Calculated properties

Within AM05, trigonal FeTiS$_2$ (space group P$\bar{3}$m1, trigonal) is found to have a magnetic moment of 0.55 μB/atom. Within DFT (PBEsol), a (001)-cut slab of Cu$_2$Ti (about 9 Å thick (on the ordered crystal's own axes), with Ru for the outermost Cu) is found to have a workfunction of 4.58 eV. Within DFT (r2SCAN), trigonal Pb$_2$SrCs$_3$Cl$_9$ (space group P$\bar{3}$m1, trigonal) is found to have an electron effective mass of 0.52 m_0. Within DFT (r2SCAN), the (11-20) surface of Ga2BSbAs2 (space group P3m1) (5.8 Å film) is found to have an E$_{surf}$ of 0.79 J m⁻². The neutral Ag vacancy in tetragonal Al$_4$AgNi$_2$Ru (space group P4/mmm, tetragonal) (32-atom cell) was studied in DFT (LDA), where its mean density of states in a window of roughly ±0.4 eV centred on E$_F$ equals 0.446 states/eV per atom. trigonal Ga$_3$InSeS$_3$ (space group P3m1, trigonal) was studied in PBE+D3(BJ), where its cell parameter a equals 3.701 Å and its c-axis length equals 15.85 Å. Within BLYP+D3, Cl replacing S in trigonal ZnCdSSe (space group P3m1, trigonal) (1 in 9) (remark: doubtful: it includes the strain energy of another functional's geometry) is found to have a substitution energy of 1.02 eV. The (010) surface of orthorhombic KCNS (6.6 Å film) was studied in DFT (PBEsol), where its E$_{surf}$ equals 0.16 J m⁻². Within DFT (LDA), a (001)-cut slab of TiSi$_2$ (about 9 Å thick, with Hf for the outermost Ti) is found to have a mean density of states in a window of roughly ±0.2 eV centred on E$_F$ of 0.569 states/eV per atom. The (001) surface of rock-salt HfN (space group Fm-3m) (6.7 Å film) was studied in DFT (PBEsol), where its mean density of states in a window of roughly ±0.2 eV centred on E$_F$ equals 0.317 states/eV per atom. A neutral Al vacancy in GaAlNP (space group Pmm2) (32-atom cell) was studied in DFT (PBE), where its largest host-atom relaxation distance equals 0.643 Å. orthorhombic NbW$_2$VO$_8$ (space group Pmmm, orthorhombic) was studied in PW91 (remark: doubtful: it includes the strain energy of another functional's geometry), where its heat of formation equals -2.19 eV/atom.